DFT results

When monoclinic Pt₂Co₃Si₁₀ (space group C2/m, monoclinic) is calculated with DFT-LDA, the D(E) averaged from about 0.4 eV below to about 0.4 eV above EF is 0.230 states/eV per atom.
We ran DFT (PBEsol) on Nb8C3N5 (space group Amm2) (+2.25% uniaxial strain along [010]) and found that its D(E) averaged from about 0.4 eV below to about 0.4 eV above EF is 0.430 states/eV per atom, its E_strained − E_unstrained is 12.43 meV atom⁻¹ and its axial stress under uniaxial loading (tensile positive) is 16.31 GPa.
We ran PBE+D3(BJ) on monoclinic Cu₄AgAs₃S₄ (space group Pm, monoclinic) (pressurized to 4 GPa) and found that its D(E) averaged from about 0.4 eV below to about 0.4 eV above EF is 0.280 states/eV per atom.
When CuAlSb4O12 (space group P2/m) is calculated with r2SCAN meta-GGA (remark: doubtful), the D(E) averaged from about 0.4 eV below to about 0.4 eV above EF is 0.101 states/eV per atom and the spin polarization around the Fermi energy is -65.67 %.